Computed values

rev-vdW-DF2 gives a single Hf-for-Nb substitution 3.3 Å under the terminating Si plane of NbSi2(10-12) a height h of Hf above the top atoms of the bare surface of -3.24 Å, a displacement Δr of Hf from its nominal lattice site of 0.05 Å, a nearest Hf–Si separation of 2.66 Å, a nearest Hf–Nb separation of 3.20 Å, a net charge on hafnium (Bader partitioning) of 1.21 e and a maximum displacement of the host atoms of 0.10 Å.